[PBE] orthorhombic Ca3AsSb [Pmm2, no. 25], (001) plane strained biaxially by +2% (remark: doubtful): average electronic part of the relative permittivity = 6.698, directionally averaged long-wavelength refractive index = 2.588
[PBEsol] trigonal BaAlGeH [P3m1, no. 156], uniaxially strained by -0.75% along [0001] (remark: doubtful): average electronic part of the relative permittivity = 15.53, directionally averaged long-wavelength refractive index = 3.941
[PBE+D3(BJ)] gamma-indium sulfide [P-3m1, no. 164], (0001) plane strained biaxially by -2% (remark: doubtful): average electronic part of the relative permittivity = 7.891, directionally averaged long-wavelength refractive index = 2.809 [measured: In2S3 (β, I41/amd): electronic permittivity = 6.5 (300 K, n-type); In2S3 (γ, P-3m1): refractive index = 2.84 (300 K, Sb-doped)]
[PBE] trigonal ordered In0.5Al0.5N [P3m1, no. 156] (remark: doubtful): average electronic part of the relative permittivity = 6.381, directionally averaged long-wavelength refractive index = 2.526